Computed values

HSE06 on r2SCAN geometries gives an In atom (bonded to 4 O; 3.96 Å from the defect) at an O vacancy with one H 3.2 Å away (charge -1; as H on metal; the missing O was bonded to 4 In; the metals nearest to the vacant site are In at 1.8 Å, In at 1.8 Å, In at 2.4 Å, In at 3.8 Å and In at 3.8 Å) in amorphous In-Ga-O with In:Ga = 3:1 (remark: such values missed their lab check, which had only other elements; a learned potential made the glass; metals trap two of the electrons, and in HSE06 such forms are almost never as stable as charge +1) a ¹¹⁵In quadrupolar coupling constant C_Q of 263 MHz.
DFT (r2SCAN) predicts that an In atom (bonded to 5 O; 3.78 Å from the defect) at an O vacancy holding two H (charge 0; as two H on metals; the missing O was bonded to 1 Ga and 2 Zn; nearest metals Ga at 1.9 Å, Zn at 1.9 Å, Zn at 2.1 Å, Zn at 3.1 Å and Ga at 3.3 Å) in amorphous mixed oxide of indium, gallium and zinc in the atomic proportions 1:1:2 (remark: such values missed their lab check, which had only other elements; a learned potential made the glass) has a ¹¹⁵In quadrupolar coupling constant C_Q of 189 MHz and a η (EFG) of 0.69.
LAK on r2SCAN geometries predicts that an In atom (bonded to 6 O; to 5 O without the defect; 3.44 Å from the defect) at an O vacancy holding two H (charge +2; as one H on metal and a hydroxyl; the missing O was bonded to 3 In; nearest metals In at 2.2 Å, In at 2.3 Å, In at 2.4 Å, In at 3.2 Å and In at 3.2 Å) in In₂O₃ in the amorphous state (remark: such values missed their lab check, which had only other elements; a learned potential made the glass) has a ¹¹⁵In quadrupolar coupling constant C_Q of -322 MHz.
DFT (r2SCAN) gives an In atom (bonded to 5 O; 3.30 Å from the defect) at interstitial H (charge +1; as a hydroxyl; nearest metals Ga at 2.3 Å, In at 2.7 Å, Ga at 3.1 Å, In at 3.3 Å and Ga at 3.3 Å) in amorphous In-Ga-O with In:Ga = 1:2 (remark: such values missed their lab check, which had only other elements; a learned potential made the glass) a ¹¹⁵In quadrupolar coupling constant C_Q of 238 MHz and a η (EFG) of 0.56.
DFT (r2SCAN) predicts that an In atom (bonded to 5 O; 3.84 Å from the defect) at an O vacancy (charge 0; the missing O was bonded to 2 In, 1 Ga and 1 Zn; nearest metals In at 1.4 Å, Ga at 1.7 Å, In at 2.5 Å, Zn at 2.6 Å and In at 3.5 Å) in amorphous In-Ga-Zn oxide (In:Ga:Zn = 10:1:1) (remark: such values missed their lab check, which had only other elements; a learned potential made the glass) has a ¹¹⁵In quadrupolar coupling constant C_Q of 158 MHz and a η (EFG) of 0.81.
DFT (r2SCAN) predicts that an In atom (with a share of the trapped electrons; neighbours O at 2.10, 2.11, 2.23 and 2.25 Å; nearest metal In at 2.88 Å; 2.35 Å from the defect) at an O vacancy with one H 2.5 Å away (charge -1; as H on metal; the missing O was bonded to 3 In; the metals nearest to the vacant site are In at 1.9 Å, In at 2.2 Å, In at 2.4 Å, In at 2.5 Å and Ga at 3.6 Å) in amorphous mixed oxide of indium, gallium and zinc in the atomic proportions 5:1:6 (remark: such values missed their lab check, which had only other elements; a learned potential made the glass; it may ionize in a larger cell; metals trap two of the electrons, and in HSE06 such forms are almost never as stable as charge +1; includes a lasting rearrangement of the glass) has a ¹¹⁵In quadrupolar coupling constant C_Q of 265 MHz and a η (EFG) of 0.43.
LAK on r2SCAN geometries predicts that an In atom (bonded to 5 O at 2.07 to 2.34 Å) in amorphous In-Zn-O with In:Zn = 2:1 (defect-free quenched configuration #8) (remark: such values missed their lab check, which had only other elements; a learned potential made the glass) has a ¹¹⁵In quadrupolar coupling constant C_Q of -237 MHz.
LAK on r2SCAN geometries predicts that an In atom (bonded to 5 O; 3.83 Å from the defect) at an O vacancy (charge +2; the missing O was bonded to 2 In and 1 Ga; nearest metals Ga at 2.1 Å, In at 2.3 Å, In at 2.4 Å, In at 3.4 Å and In at 3.6 Å) in amorphous In-Ga-O with In:Ga = 2:1 (remark: such values missed their lab check, which had only other elements; a learned potential made the glass) has a ¹¹⁵In quadrupolar coupling constant C_Q of -182 MHz.
LAK on r2SCAN geometries predicts that an In atom (bonded to 6 O; 3.65 Å from the defect) at interstitial H (charge -1; as H on metal; nearest metals In at 1.8 Å, In at 1.9 Å, In at 3.0 Å, In at 3.5 Å and Zn at 3.6 Å) in amorphous In-Zn-O with In:Zn = 5:1 (remark: such values missed their lab check, which had only other elements; a learned potential made the glass; usually not the lowest form at this charge) has a ¹¹⁵In quadrupolar coupling constant C_Q of -215 MHz.
DFT (r2SCAN) gives an In atom (bonded to 6 O; 3.54 Å from the defect) at an O vacancy holding two H (charge +2; as one H on metal and a hydroxyl; the missing O was bonded to 2 In and 1 Ga; nearest metals Ga at 1.8 Å, In at 2.3 Å, In at 2.9 Å, In at 3.7 Å and Ga at 3.7 Å) in amorphous In-Ga-O with In:Ga = 1:1 (remark: such values missed their lab check, which had only other elements; a learned potential made the glass) a ¹¹⁵In quadrupolar coupling constant C_Q of 174 MHz and a η (EFG) of 0.51.
r2SCAN with semicore states predicts that an In atom (bonded to 5 O at 2.05 to 2.36 Å) in amorphous mixed oxide of indium, gallium and zinc in the atomic proportions 2:1:1 (defect-free quenched configuration #8) (remark: such values missed their lab check, which had only other elements; a learned potential made the glass) has a ¹¹⁵In quadrupolar coupling constant C_Q of 198 MHz.
DFT (r2SCAN) gives an In atom (bonded to 5 O; 3.00 Å from the defect) at an O vacancy (charge +2; the missing O was bonded to 1 In, 1 Ga and 1 Zn; nearest metals Zn at 2.3 Å, In at 2.4 Å, Ga at 2.6 Å, In at 3.0 Å and In at 3.2 Å) in amorphous mixed oxide of indium, gallium and zinc in the atomic proportions 2:3:1 (remark: such values missed their lab check, which had only other elements; a learned potential made the glass; includes a lasting rearrangement of the glass; the sign means little, as η is near 1) a ¹¹⁵In quadrupolar coupling constant C_Q of 118 MHz and a η (EFG) of 0.95.
LAK on r2SCAN geometries gives an In atom (bonded to 5 O; 2.75 Å from the defect) at interstitial H (charge +1; as a hydroxyl; nearest metals Zn at 2.3 Å, Zn at 2.4 Å, Zn at 2.6 Å, In at 2.8 Å and Zn at 3.0 Å) in amorphous In-Ga-Zn oxide (In:Ga:Zn = 5:1:3) (remark: such values missed their lab check, which had only other elements; a learned potential made the glass) a ¹¹⁵In quadrupolar coupling constant C_Q of 181 MHz.
r2SCAN with semicore states gives an In atom (bonded to 5 O at 2.06 to 2.30 Å) in amorphous In-Zn oxide (In:Zn = 1:3) (defect-free, quenched sample 5) (remark: such values missed their lab check, which had only other elements; a learned potential made the glass) a ¹¹⁵In quadrupolar coupling constant C_Q of -272 MHz.
HSE06 on r2SCAN geometries gives an In atom (bonded to 6 O; 3.41 Å from the defect) at an O vacancy holding one H (charge +1; as H on metal; the missing O was bonded to 1 In and 2 Ga; nearest metals Ga at 2.0 Å, In at 2.1 Å, Ga at 2.2 Å, Ga at 3.1 Å and In at 3.6 Å) in amorphous mixed oxide of indium, gallium and zinc in the atomic proportions 1:4:1 (remark: such values missed their lab check, which had only other elements; a learned potential made the glass) a ¹¹⁵In quadrupolar coupling constant C_Q of -119 MHz.
LAK on r2SCAN geometries predicts that an In atom (bonded to 5 O; 3.31 Å from the defect) at interstitial H (charge +1; as a hydroxyl; nearest metals In at 2.3 Å, In at 2.6 Å, In at 2.7 Å, In at 2.9 Å and In at 3.3 Å) in amorphous In-Ga-Zn oxide (In:Ga:Zn = 3:1:1) (remark: such values missed their lab check, which had only other elements; a learned potential made the glass; includes a lasting rearrangement of the glass) has a ¹¹⁵In quadrupolar coupling constant C_Q of 324 MHz.